Computed values

compound; space group; theory; result
Br6K2RbTl; R3, rhombohedral; r2SCAN+rVV10; "hole mass (in the ab plane) 20 m_e; hole mass (along c) 24 m_e"
AsC2Nb4Sn; P-6m2, hexagonal; r2SCAN; states at Fermi level with spin-orbit coupling 0.46 per eV per atom
anhydrite III (calcium sulphate); P6422, hexagonal; r2SCAN; "electron mass (in the ab plane) 0.67 m_e; electron mass (along c) 0.65 m_e"
MgO6RuSb; P42nm, tetragonal; r2SCAN shifted to the HSE06 gap; "refractive index at long wavelengths 2.36; electronic permittivity 5.58; refractive index at 589 nm 2.62; birefringence at long wavelengths 0.150; birefringence at 589 nm 0.071; onset of direct absorption at 1 per μm 2.13 eV"